DFT results

HSE06 on r2SCAN geometries predicts that an In atom (bonded to 6 O; 2.99 Å from the defect) at interstitial H (charge -1; as a hydroxyl; nearest metals Ga at 2.2 Å, Zn at 2.3 Å, Ga at 2.7 Å, Ga at 2.7 Å and In at 3.0 Å) in a-InGaZnO<sub>4</sub> (remark: such values missed their lab check, which had only other elements; a learned potential made the glass; metals trap two of the electrons, and in HSE06 such forms are almost never as stable as charge +1) has a ¹¹⁵In quadrupole coupling C_Q (eQV_zz/h) of 346 MHz.